{"compound": "surface-hydroxylated m-HfO2(-111) (2.3 OH_t and 2.3 OH_br per nm²)", "system": "C atom (bonded to 2 O and C) of intact adsorbed tBuCOOH, adsorbed at a surface density of 0.76 × 10¹⁴ per cm²", "method": "r2SCAN on r2SCAN+rVV10 geometries", "remark": "at best metastable, as a reacted form is lower; less sure, as electrons probably drifted into a level that the hole pulls down", "Bader charge of C with the core hole (hole charge included) [e]": 0.50, "gain in QTAIM electron population of the adsorbate due to the core hole (exaggerates the charge transfer)": 0.23}
{"compound": "gaseous trimethylarsine (AsMe3)", "system": "C atom (bonded to 3 H and As; one of 3 alike), isolated, in vacuum", "method": "r2SCAN on r2SCAN+rVV10 geometries", "ground-state partial charge on C from Bader analysis [e]": -0.31, "Bader charge of C with the core hole (hole charge included) [e]": -1.16}
{"compound": "amorphous SiO2 bearing 4.1 OH groups per square nanometer", "system": "C atom (in C3H9OSi; bonded to 3 H and O) of the adsorbed product of the step O-H* + SiMe3(OMe) → O-SiMe2(OMe)* + CH4, adsorbed at a surface density of 0.69 × 10¹⁴ per cm²", "method": "r2SCAN on r2SCAN+rVV10 geometries", "remark": "one small patch, and a learned potential made the glass; the surface is metastable, as it has a lower form; the product may have lower forms", "ground-state partial charge on C from Bader analysis [e]": 0.55, "Bader charge of C with the core hole (hole charge included) [e]": -0.58, "gain in QTAIM electron population of the adsorbate due to the core hole (exaggerates the charge transfer)": 0.07}
{"compound": "adsorbate-free Ru (0001) facet", "system": "C atom (in C2H6N; bonded to 3 H and N; one of 2 alike) of reacted W(NtBu)2(NMe2)2 (split into C10H24N3W (on Ru) and C2H6N (on Ru)), adsorbed at a surface density of 0.63 × 10¹⁴ per cm²", "method": "r2SCAN on r2SCAN+rVV10 geometries", "remark": "other products may be lower", "ground-state partial charge on C from Bader analysis [e]": 0.38, "Bader charge of C with the core hole (hole charge included) [e]": -0.75, "gain in QTAIM electron population of the adsorbate due to the core hole (exaggerates the charge transfer)": 0.60, "spread of the C 1s initial-state shifts across like atoms (highest minus lowest) [eV]": 0.19}
{"compound": "gaseous (di-sec-butylamino)silane (SiH3(NsBu2))", "system": "C atom (bonded to H, N and 2 C; one of 2 alike), isolated, in vacuum", "method": "r2SCAN on r2SCAN+rVV10 geometries", "ground-state partial charge on C from Bader analysis [e]": 0.42, "Bader charge of C with the core hole (hole charge included) [e]": -0.70}
{"compound": "amorphous InGaZnO4 bearing 6.9 OH groups per square nanometer", "system": "C atom (bonded to H and 2 O) of intact adsorbed HCOOH, adsorbed at a surface density of 0.86 × 10¹⁴ per cm²", "method": "r2SCAN on r2SCAN+rVV10 geometries", "remark": "one small patch, and a learned potential made the glass; the surface is metastable, as it has a lower form; less sure, as electrons probably drifted into a level that the hole pulls down", "Bader charge of C with the core hole (hole charge included) [e]": 0.49, "gain in QTAIM electron population of the adsorbate due to the core hole (exaggerates the charge transfer)": 0.41}
{"compound": "a-Si3N4 surface at coverages of 4.3 nm⁻² for NH2 and 4.3 nm⁻² for NH", "system": "C atom (bonded to 3 H and O; one of 4 alike) of intact adsorbed Hf(OMe)4, adsorbed at a surface density of 0.86 × 10¹⁴ per cm²", "method": "r2SCAN on r2SCAN+rVV10 geometries", "remark": "one small patch, and a learned potential made the glass; the surface is metastable, as it has a lower form", "ground-state partial charge on C from Bader analysis [e]": 0.51, "Bader charge of C with the core hole (hole charge included) [e]": -0.58, "gain in QTAIM electron population of the adsorbate due to the core hole (exaggerates the charge transfer)": 0.14, "spread of the C 1s initial-state shifts across like atoms (highest minus lowest) [eV]": 0.24}
{"compound": "hydroxylated α-Al2O3(0001) (15.3 bridging OH/nm²)", "system": "C atom (in C4H10AlO; bonded to H, O and 2 C) of the adsorbed product of the step O-H* + AlMe2(OiPr) → O-AlMe(OiPr)* + CH4, adsorbed at a surface density of 0.73 × 10¹⁴ per cm²", "method": "r2SCAN on r2SCAN+rVV10 geometries", "remark": "the product may have lower forms", "ground-state partial charge on C from Bader analysis [e]": 0.60, "Bader charge of C with the core hole (hole charge included) [e]": -0.51, "gain in QTAIM electron population of the adsorbate due to the core hole (exaggerates the charge transfer)": 0.09}
{"compound": "(OH + H)/Si(100)-(2×1) (one pair per dimer, all OH on one side of the row)", "system": "C atom (in C12H33HfN4; bonded to 3 H and C; C-C 1.53 Å; one of 3 alike) of reacted Hf(NEtMe)4 (turned into C12H33HfN4 (with H from the slab, on O)), adsorbed at a surface density of 0.42 × 10¹⁴ per cm²", "method": "r2SCAN on r2SCAN+rVV10 geometries", "remark": "other products may be lower", "ground-state partial charge on C from Bader analysis [e]": 0.04, "Bader charge of C with the core hole (hole charge included) [e]": -1.09, "gain in QTAIM electron population of the adsorbate due to the core hole (exaggerates the charge transfer)": 0.10, "spread of the C 1s initial-state shifts across like atoms (highest minus lowest) [eV]": 0.21}
{"compound": "bare TiN(100)", "system": "C atom (bonded to 2 H, O and C) of intact adsorbed SiMe3(OEt), coverage 0.86 per nm²", "method": "r2SCAN on r2SCAN+rVV10 geometries", "ground-state partial charge on C from Bader analysis [e]": 0.52}
{"compound": "bare Al(111)", "system": "C atom (bonded to 3 H and Si; one of 3 alike) of intact adsorbed SiMe3(NMe2), coverage 0.91 per nm²", "method": "r2SCAN on r2SCAN+rVV10 geometries", "remark": "the hole is probably overscreened in this small cell", "Bader charge of C with the core hole (hole charge included) [e]": -1.47, "gain in QTAIM electron population of the adsorbate due to the core hole (exaggerates the charge transfer)": 0.37}
{"compound": "adsorbate-free Rh (111) facet", "system": "C atom (in CH3; bonded to 3 H, and to 2 Rh of the surface) of reacted AlMe2Cl (split into CH3AlCl (on Rh) and CH3 (on Rh)), adsorbed at a surface density of 1.01 × 10¹⁴ per cm²", "method": "r2SCAN on r2SCAN+rVV10 geometries", "remark": "other products may be lower", "ground-state partial charge on C from Bader analysis [e]": -0.34, "Bader charge of C with the core hole (hole charge included) [e]": -1.10, "gain in QTAIM electron population of the adsorbate due to the core hole (exaggerates the charge transfer)": 0.75}
{"compound": "(3OH + H2O)/GaN(0001) with one adsorbate on each top-layer Ga", "system": "C atom (in C3H9Si; bonded to 3 H and Si; one of 3 alike) of the adsorbed product of the step O-H* + SiMe3(NMe2) → O-SiMe3* + HNMe2, adsorbed at a surface density of 0.95 × 10¹⁴ per cm²", "method": "r2SCAN on r2SCAN+rVV10 geometries", "remark": "the slab has an unscreened polarization field; the surface is metastable, as it has a lower form; the product may have lower forms", "ground-state partial charge on C from Bader analysis [e]": -0.74, "Bader charge of C with the core hole (hole charge included) [e]": -1.40, "gain in QTAIM electron population of the adsorbate due to the core hole (exaggerates the charge transfer)": 0.09, "spread of the C 1s initial-state shifts across like atoms (highest minus lowest) [eV]": 0.34}
{"compound": "hydroxylated (-111) surface of monoclinic ZrO2 with 4.5 bridging OH groups per nm²", "system": "C atom (bonded to 3 H and N; one of 4 alike) of intact adsorbed SiMe2(NMe2)2, adsorbed at a surface density of 0.75 × 10¹⁴ per cm²", "method": "r2SCAN on r2SCAN+rVV10 geometries", "remark": "a bond of the surface opens", "ground-state partial charge on C from Bader analysis [e]": 0.25, "Bader charge of C with the core hole (hole charge included) [e]": -0.80, "gain in QTAIM electron population of the adsorbate due to the core hole (exaggerates the charge transfer)": 0.13, "spread of the C 1s initial-state shifts across like atoms (highest minus lowest) [eV]": 0.32}
{"compound": "clean RuAl(110) surface", "system": "C atom (in C8H12Pt; bonded to H, 2 C and Pt) of reacted Pt(MeCp)Me3 (split into C8H12Pt (on Al and Ru), CH3 (on Al and Ru) and H (on Ru)), adsorbed at a surface density of 1.00 × 10¹⁴ per cm²", "method": "r2SCAN on r2SCAN+rVV10 geometries", "remark": "other products may be lower", "ground-state partial charge on C from Bader analysis [e]": -0.11, "Bader charge of C with the core hole (hole charge included) [e]": -1.15, "gain in QTAIM electron population of the adsorbate due to the core hole (exaggerates the charge transfer)": 0.87}
{"compound": "silicon carbide (SiC)", "space_group": "P63mc", "system": "4H", "method": "r2SCAN", "Bader charge of C (on the site beside 4 Si) [e]": -2.76, "Bader charge of Si (on the site beside 4 C) [e]": 2.75}
{"compound": "Mo(110), with half a layer of O in threefold hollows (2×1)", "system": "C atom (bonded to O and W; one of 5 alike) of intact adsorbed W(CO)6, coverage 0.89 per nm²", "method": "r2SCAN on r2SCAN+rVV10 geometries", "remark": "at best metastable, as a reacted form is lower", "ground-state partial charge on C from Bader analysis [e]": 0.86, "spread of the C 1s initial-state shifts across like atoms (highest minus lowest) [eV]": 0.41}
{"compound": "gaseous bis(N,N'-diisopropylacetamidinato)magnesium (Mg(iPr-amd)2)", "system": "C atom (bonded to 3 H and C; C-C 1.51 Å; one of 2 alike), isolated, in vacuum", "method": "r2SCAN on r2SCAN+rVV10 geometries", "ground-state partial charge on C from Bader analysis [e]": -0.05, "Bader charge of C with the core hole (hole charge included) [e]": -1.12}
{"compound": "O-covered Ir(111) (0.25 ML, fcc sites, 2×2)", "system": "C atom (in CH3AlCl; bonded to 3 H and Al, and to Ir of the surface) of reacted AlMe2Cl (split into CH3AlCl (on Ir and O) and CH3 (on O)), adsorbed at a surface density of 0.98 × 10¹⁴ per cm²", "method": "r2SCAN on r2SCAN+rVV10 geometries", "remark": "other products may be lower", "ground-state partial charge on C from Bader analysis [e]": -0.48, "Bader charge of C with the core hole (hole charge included) [e]": -1.26, "gain in QTAIM electron population of the adsorbate due to the core hole (exaggerates the charge transfer)": 0.63}
{"compound": "bare NiSi(010), in the setting Pnma, whose b is the shortest axis", "system": "C atom (bonded to H and 2 C, and to Si of the surface; one of 2 alike) of intact adsorbed NiCp2, coverage 0.89 per nm²", "method": "r2SCAN on r2SCAN+rVV10 geometries", "remark": "the thin slab distorts; the surface is metastable, as it has a lower form; partly dissociated, with a bond stretched by over 18%", "ground-state partial charge on C from Bader analysis [e]": -0.55, "Bader charge of C with the core hole (hole charge included) [e]": -1.27, "gain in QTAIM electron population of the adsorbate due to the core hole (exaggerates the charge transfer)": 0.59, "spread of the C 1s initial-state shifts across like atoms (highest minus lowest) [eV]": 0.07}
{"compound": "clean Si-Co-Si trilayer-terminated CoSi2(111)", "system": "C atom (in C2H5; bonded to 3 H and C) of reacted ZnEt2 (split into C2H5Zn (on Co and Si) and C2H5 (on Si)), adsorbed at a surface density of 0.91 × 10¹⁴ per cm²", "method": "r2SCAN on r2SCAN+rVV10 geometries", "remark": "other products may be lower", "ground-state partial charge on C from Bader analysis [e]": 0.02, "Bader charge of C with the core hole (hole charge included) [e]": -1.13, "gain in QTAIM electron population of the adsorbate due to the core hole (exaggerates the charge transfer)": 0.43}
{"compound": "clean GaAs(110) surface", "system": "C atom (bonded to 2 H, C and S) of intact adsorbed EtSH, adsorbed at a surface density of 0.74 × 10¹⁴ per cm²", "method": "r2SCAN on r2SCAN+rVV10 geometries", "ground-state partial charge on C from Bader analysis [e]": -0.12}
{"compound": "bare cubic TaN(100), distorted", "system": "C atom (bonded to 3 H and Si; one of 3 alike) of intact adsorbed SiMe3(NMe2), coverage 0.65 per nm²", "method": "r2SCAN on r2SCAN+rVV10 geometries", "remark": "the thin slab distorts; the surface is metastable, as it has a lower form; at best metastable, as a reacted form is lower", "ground-state partial charge on C from Bader analysis [e]": -0.78, "spread of the C 1s initial-state shifts across like atoms (highest minus lowest) [eV]": 0.28}
{"compound": "gaseous iodoethane (EtI)", "system": "C atom (bonded to 3 H and C), isolated molecule", "method": "r2SCAN on r2SCAN+rVV10 geometries", "ground-state partial charge on C from Bader analysis [e]": 0.01, "Bader charge of C with the core hole (hole charge included) [e]": -1.10}